{"formula": "Sn at the [12̄10](101̄1) STGB in hcp Ru (tilt axis [12̄10], boundary plane (101̄1))", "case": "Ru substitutional site, 2.3 Å off the boundary plane, 1 solute/0.66 nm²", "xc": "r2SCAN meta-GGA", "remark": "this method missed its lab check", "segregation energy relative to a substitutional site in bulk Ru (negative = favorable segregation) [eV]": -0.22}